Calculated properties

formula  space group  system  functional  workfunction [eV]
VRuRhZn  F-43m  (110)-oriented surface, 8.4 Å film  HISS+SOC  4.56
NbW4S8Se2  Cm  two-dimensional crystal, 1 layer  LDA  5.87
MgY5Sc4  P4/mmm  (101)-oriented surface, 10.2 Å film  GGA-PBEsol  3.19
NbW6Mo5  Immm  (001)-oriented surface, 6.7 Å film  BEEF-vdW  4.94